Computed values

r²SCAN run on tetragonal TaCo4Ti5 in P4/mmm, no. 123 (remark: doubtful: the cells may be in different spin or electronic states, so their differences needn't come from the stated change) finished: density = 7.896 g/cm³, mean distance to the nearest neighbour = 2.587 Å, lattice constant c = 15.48 Å, mean distance from the Ta site to its 14 nearest neighbours = 2.978 Å
r²SCAN run on tetragonal Cs2YInI6 in P4/mmm, no. 123 finished: density = 4.062 g/cm³, mean distance to the nearest neighbour = 3.260 Å, lattice constant a = 6.273 Å, lattice constant c = 12.79 Å, mean distance from the Y site to its 6 nearest neighbours = 3.075 Å
r²SCAN run on triclinic Cd2SnSiAs2Sb2 in P1, no. 1 finished: density = 5.426 g/cm³, mean distance to the nearest neighbour = 2.537 Å, lattice constant a = 6.245 Å, lattice constant b = 6.252 Å, lattice constant c = 7.378 Å, mean distance from the Si site to its 4 nearest neighbours = 2.486 Å
GGA-PBEsol run on orthorhombic SrCoIn in Pnma, no. 62 finished: density = 6.554 g/cm³, mean distance to the nearest neighbour = 2.811 Å, lattice constant a = 7.459 Å, lattice constant b = 4.368 Å, lattice constant c = 8.130 Å, mean distance from the Co site to its 9 nearest neighbours = 2.958 Å
r²SCAN run on orthorhombic HfV2C2 in Imm2, no. 44 finished: density = 8.565 g/cm³, mean distance to the nearest neighbour = 2.042 Å
GGA-PBEsol run on tetragonal Sr2Pd2Ag in P4/mbm, no. 127 finished: density = 6.951 g/cm³, mean distance to the nearest neighbour = 2.860 Å, lattice constant a = 7.471 Å, lattice constant c = 4.245 Å, shortest distance from Pd to another atom = 2.714 Å
r²SCAN run on Ta3MoC4 in I4/mmm finished: density = 13.04 g/cm³, mean distance to the nearest neighbour = 2.208 Å, lattice constant a = 4.443 Å, lattice constant c = 8.864 Å, mean distance from the Ta site to its 6 nearest neighbours = 2.217 Å
r²SCAN run on hexagonal tin monoselenide (SnSe) in P6_3/mmc, no. 194 finished: density = 5.928 g/cm³, mean distance to the nearest neighbour = 3.033 Å, lattice constant a = 4.128 Å, lattice constant c = 7.504 Å, mean distance from the Se site to its 6 nearest neighbours = 3.033 Å [experiment: SnSe (Pnma): density = 6.179 g/cm³]
r²SCAN run on hexagonal BaSb in P6_3/mmc, no. 194 finished: density = 5.014 g/cm³, mean distance to the nearest neighbour = 3.439 Å, lattice constant a = 5.470 Å, lattice constant c = 6.623 Å, mean distance from the Sb site to its 8 nearest neighbours = 3.502 Å
r²SCAN run on trigonal CsKSn2As2 in P3m1, no. 156 finished: density = 4.563 g/cm³, mean distance to the nearest neighbour = 2.974 Å, lattice constant a = 4.190 Å, lattice constant c = 13.38 Å, mean distance from the Sn site to its 3 nearest neighbours = 2.745 Å
r²SCAN run on tetragonal AlTi2BiO6 in I4mm, no. 107 finished: density = 5.250 g/cm³, mean distance to the nearest neighbour = 1.901 Å, lattice constant a = 3.700 Å, lattice constant c = 19.77 Å, mean distance from the Al site to its 5 nearest neighbours = 1.895 Å
r²SCAN run on monoclinic CuHg2GaSe3S in Cm, no. 8 finished: density = 6.770 g/cm³, mean distance to the nearest neighbour = 2.421 Å, lattice constant a = 8.119 Å, lattice constant b = 8.177 Å, lattice constant c = 7.180 Å, β of the conventional cell = 124.2 °
GGA-PBEsol run on LaBi4ScO9 in Cm finished: density = 8.476 g/cm³, mean distance to the nearest neighbour = 2.249 Å, lattice constant a = 14.54 Å, lattice constant b = 3.570 Å, lattice constant c = 8.896 Å, β of the conventional cell = 98.94 °
GGA-PBEsol run on monoclinic Au4Ga4TeSe7 in Pm, no. 6 finished: density = 6.869 g/cm³, mean distance to the nearest neighbour = 2.432 Å, lattice constant a = 7.639 Å, lattice constant b = 7.979 Å, lattice constant c = 7.854 Å, β of the conventional cell = 118.1 °
r²SCAN run on rhombohedral HfGaS2 in R-3m, no. 166 finished: density = 5.546 g/cm³, mean distance to the nearest neighbour = 2.604 Å, lattice constant a = 3.533 Å, lattice constant c = 25.95 Å, mean distance from the Ga site to its 2 nearest neighbours = 2.830 Å
r²SCAN run on tetragonal MnNiAl2 in P4/mmm, no. 123 finished: density = 5.482 g/cm³, mean distance to the nearest neighbour = 2.520 Å, lattice constant a = 2.788 Å, lattice constant c = 6.529 Å, mean distance from the Mn site to its 8 nearest neighbours = 2.645 Å
r²SCAN run on Sr2FeO3H in Immm finished: density = 5.167 g/cm³, mean distance to the nearest neighbour = 2.084 Å, lattice constant a = 3.657 Å, lattice constant b = 3.878 Å, lattice constant c = 12.70 Å, mean distance from the Fe site to its 6 nearest neighbours = 1.922 Å
GGA-PBEsol run on A15 vanadium-gallium finished: density = 6.934 g/cm³, mean distance to the nearest neighbour = 2.441 Å, lattice constant a = 4.741 Å, mean distance from the Ga site to its 12 nearest neighbours = 2.651 Å [experiment: density = 6.6 g/cm³ (A15 (Cr3Si type)), a = 4.816 Å (A15)]
GGA-PBEsol run on Zr3CrN4 in R-3m finished: density = 7.264 g/cm³, mean distance to the nearest neighbour = 2.200 Å, lattice constant a = 3.179 Å, lattice constant c = 29.91 Å, mean distance from the Zr site to its 6 nearest neighbours = 2.257 Å
GGA-PBEsol run on tetragonal CuCoAl2 in P4/mmm, no. 123 finished: density = 6.095 g/cm³, mean distance to the nearest neighbour = 2.499 Å, lattice constant a = 4.085 Å, lattice constant c = 2.881 Å, mean distance from the Cu site to its 8 nearest neighbours = 2.499 Å
r²SCAN run on hexagonal Mg4Pt2GaPb in P-6m2, no. 187 finished: density = 8.275 g/cm³, mean distance to the nearest neighbour = 2.691 Å, lattice constant a = 4.563 Å, lattice constant c = 8.506 Å, mean distance from the Pb site to its 3 nearest neighbours = 2.634 Å
r²SCAN run on hexagonal TiNi3SiGe in P-6m2, no. 187 finished: density = 7.223 g/cm³, mean distance to the nearest neighbour = 2.412 Å, lattice constant a = 4.148 Å, lattice constant c = 5.009 Å, mean distance from the Ti site to its 11 nearest neighbours = 2.590 Å
r²SCAN run on cubic cesium lead bromide in Pm-3m, no. 221, +0.5% uniaxial strain along [110] finished: density = 4.580 g/cm³, mean distance to the nearest neighbour = 3.216 Å, shortest distance from Cs to its first shell of neighbours = 4.188 Å, longest distance from Cs to its first shell of neighbours = 4.224 Å, mean transverse strain = -0.185 % [experiment: unstrained CsPbBr3 (orthorhombic, Pnma): density = 4.86 g/cm³]
r2SCAN+D3(BJ) run on GeP in R-3m finished: density = 3.981 g/cm³, mean distance to the nearest neighbour = 2.334 Å, lattice constant a = 3.619 Å, lattice constant c = 22.86 Å, mean distance from the Ge site to its 4 nearest neighbours = 2.361 Å [experiment: GeP (tetragonal high-pressure phase (distorted NaCl), quenched, I4mm): density = 4.9 g/cm³ (X-ray density)]